Calculated properties

cubic Mn3Ge (Pm-3m, #221), (311)-oriented surface, t_film = 4.3 Å; r²SCAN; average DOS within approximately ±0.2 eV of the Fermi level 0.631 states/eV per atom; spin polarisation near the Fermi level -30.38 %
tetragonal RhGa4 (P-42_1c, #114), (101)-oriented surface, t_film = 7.9 Å; rSCAN (remark: doubtful); average DOS within approximately ±0.2 eV of the Fermi level 0.224 states/eV per atom
orthorhombic Ir5Pt (Cmmm, #65), (100)-oriented surface, t_film = 7.7 Å; vdW-DF-cx (remark: doubtful); average DOS within approximately ±0.2 eV of the Fermi level 1.401 states/eV per atom
rhombohedral W4C3 (R-3m, #166); r²SCAN+rVV10; average DOS within approximately ±0.2 eV of the Fermi level 0.443 states/eV per atom
hexagonal Mg3Y3Pt2Al (P-62m, #189); GGA-PBEsol; average DOS within approximately ±0.2 eV of the Fermi level 0.712 states/eV per atom; Hill-averaged shear modulus GH 29.79 GPa; Young's modulus (Voigt–Reuss–Hill average) 79.42 GPa; C11 109.2 GPa; C12 57.80 GPa; C13 70.05 GPa
hexagonal MgNi2In (P6_3/mmc, #194), (10-10)-oriented surface, t_film = 3.7 Å; HSEsol; average DOS within approximately ±0.2 eV of the Fermi level 0.547 states/eV per atom
Pd6NiAl2 (Fmmm), (001) surface, 12.0 Å film; GGA-PBEsol; average DOS within approximately ±0.2 eV of the Fermi level 0.656 states/eV per atom
tetragonal BaCu2P2 (P4/nmm, #129), (100)-oriented surface, t_film = 6.3 Å; HSE; average DOS within approximately ±0.2 eV of the Fermi level 0.403 states/eV per atom
monoclinic Y3CoTe (P2_1/m, #11), (110)-oriented surface, t_film = 10.4 Å; r²SCAN; average DOS within approximately ±0.2 eV of the Fermi level 0.912 states/eV per atom
orthorhombic SrZn3 (Pmmn, #59), (100)-oriented surface, t_film = 4.3 Å; HISS (remark: doubtful); average DOS within approximately ±0.2 eV of the Fermi level 0.529 states/eV per atom
Au4Ag5 (I4/mmm), (110) surface, 12.2 Å film; r²SCAN; average DOS within approximately ±0.2 eV of the Fermi level 0.277 states/eV per atom
tetragonal ScPt2Zn (I-4m2, #119), (100)-oriented surface, t_film = 5.7 Å; DFT-LDA; average DOS within approximately ±0.2 eV of the Fermi level 0.701 states/eV per atom
tetragonal Ti2Nb (I4/mmm, #139); HISS; average DOS within approximately ±0.2 eV of the Fermi level 1.243 states/eV per atom; mean Fermi velocity ⟨vF⟩ 3.585 10⁵ m/s
IrO3 (R-3c), (11-20) surface, 9.6 Å film; r²SCAN; average DOS within approximately ±0.2 eV of the Fermi level 0.512 states/eV per atom
trigonal InSnBi (P3m1, #156); HSE12s; average DOS within approximately ±0.2 eV of the Fermi level 0.471 states/eV per atom; mean Fermi velocity ⟨vF⟩ 12.18 10⁵ m/s
Sc3Se2S2 (C2/m), (110) surface, 3.5 Å film; WC (remark: doubtful: a missing or small moment may come from starting with too little spin, or none); average DOS within approximately ±0.2 eV of the Fermi level 0.859 states/eV per atom